{"formula": "Ca2GaNbO6", "sg": "I4/m", "xc": "WC", "remark": "doubtful", "harmonic average of the effective mass of holes over crystal directions [m0]": 2.035}
{"formula": "TiMn2Se6", "sg": "P-3m1", "case": "at 4 GPa", "xc": "r²SCAN+rVV10", "atomic volume [Å3/atom]": 19.6}
{"formula": "Pd2Ga", "sg": "I4/mcm", "xc": "DFT (PBEsol)", "density of electronic states g(E) within roughly 0.2 eV on either side of the Fermi level [states/eV per atom]": 0.392}
{"formula": "ditantalum silicide", "sg": "I4/mmm", "xc": "DFT (PBEsol)", "atomic volume [Å3/atom]": 16.2}
{"formula": "SnCrSrBaO₆", "sg": "F4̄3m", "xc": "r2SCAN meta-GGA", "atomic volume [Å3/atom]": 12.7}
{"formula": "Al₂CoSO₈", "sg": "Cmmm", "xc": "DFT (PBEsol)", "magnetization M [μB/atom]": 0.08}
{"formula": "Sc2Cr2CSi2", "sg": "C2/m", "case": "at 16 GPa", "xc": "DFT (PBEsol)", "density of electronic states g(E) within roughly 0.2 eV on either side of the Fermi level [states/eV per atom]": 0.352}
{"formula": "Sn₃ZrS₇Te", "sg": "P3m1", "case": "uniaxial strain ∥ [11̄00]: +0.8%", "xc": "r²SCAN+rVV10", "density of electronic states g(E) within roughly 0.4 eV on either side of the Fermi level [states/eV per atom]": 0.159, "total energy per atom referenced to zero strain [meV/atom]": 0.437, "uniaxial stress (+ tensile, − compressive) [GPa]": 0.810}